DFT-r2SCAN run on GaO₆SbSn [P4₂nm], temperature: 300 finished: lattice thermal conductivity in its best direction at 300 K by the Boltzmann equation in r2SCAN = 27.98 W/(m K), mean lattice thermal conductivity with one isotope of each element at 300 K by the Boltzmann equation in r2SCAN = 25.22 W/(m K), share of the heat-carrying phonons' scattering that is by four-phonon collisions at 300 K by the Boltzmann equation in r2SCAN = 3.1 %, free path beyond which half of the heat is carried at 300 K by the Boltzmann equation in r2SCAN = 72.1 nm, lattice thermal conductivity along a at 300 K by the Boltzmann equation in r2SCAN = 22.86 W/(m K), lattice thermal conductivity along b at 300 K by the Boltzmann equation in r2SCAN = 22.86 W/(m K)